With r2SCAN+rVV10, we obtain for the reaction Y-O + NH3 → Y-NH2 + H-O of one molecule with one Y-O bond in vitreous Y<sub>2</sub>O<sub>3</sub> (at one 2.12 Å bond picked for a low transition state, with the attacked Y bonded to 5 O, and the leaving O to 4 Y at angles of 96°, 98° and 160° to the bond, in the product) (remark: a learned potential made the glass; other bonds change too; the attacked bond doesn't fully break) a distance between the attacked Y and the leaving O of 2.40 Å, an Y(attacked)–N(molecule) distance of 2.69 Å, a distance between the attacking molecule's nitrogen and the transferring hydrogen of 1.87 Å and an internuclear distance r from the migrating H to the leaving-group O of 0.99 Å.